We ran HSE06 ΔSCF on r2SCAN geometries on the O atom (of those within 4 Å) whose 1s level changes most at interstitial H (charge -1) in amorphous In-Ga-Zn oxide (In:Ga:Zn = 2:1:3) (remark: not checked against measurements; a learned potential made the glass; some sites aren't minima in HSE06; some sites include a lasting rearrangement of the glass; most sites probably have a lower form) and found that its 1-sigma scatter of the oxygen 1s core-electron binding energy shift (ΔCEBE) across 28 sites is 0.41 eV.